Computed values

SevenNet-l3i5 (machine-learned potential) gives the (111) face of PdSr2Ba6 [Fm-3m] (7.2 Å thick film) a surface energy per unit area of 0.00 J/m². DFT-PBEsol predicts that the (10-10) face of IrNaS2 [P-3m1] (15.7 Å thick film) has a surface energy per unit area of 0.91 J/m².